CsK2ScP2O8 in P-3m1 | hybrid DFT (HSE06) | calculated bandgap: 6.19 eV
Au<sub>2</sub>BNiSc in P4/mmm | vdW-DF3-opt2 | calculated bandgap: 0.00 eV